| Crystal | Case | Method | Remark | Result |
|---|---|---|---|---|
| step Ru(acac)2(CO)2* → Ru(acac)2(CO)* + CO* on the (10-15) face of ruthenium precovered by 8.9 H atoms per nm² | 1.69 nm² cell, acac: acetylacetonate | harmonic transition-state theory on RPBE//rev-vdW-DF2 | may be too fast, as any rise to the separated fragments isn't counted; the reactant is unbound in this method, so this means little | log10 of the forward rate constant in s⁻¹ (200 °C) 12.5; log10 of the forward rate constant in s⁻¹ (300 °C) 12.6; log10 of the forward rate constant in s⁻¹ (400 °C) 12.6 |
| reaction Ru(Cp)* → Ru* + (Cp)* on Al/Ru-terminated RuAl(110) | - | harmonic transition-state theory on r2SCAN+rVV10//rev-vdW-DF2 | the same calculation in rev-vdW-DF2 missed its lab check on barriers; a much lower path may exist; DFT didn't follow the whole path; the slab's lower magnetic state isn't used | log10 of the forward rate constant in s⁻¹ (200 °C) -3.9; log10 of the forward rate constant in s⁻¹ (300 °C) -1.1; log10 of the forward rate constant in s⁻¹ (400 °C) 0.9; log10 of the backward rate constant in s⁻¹ (300 °C, per site at unit coverages) 7.0 |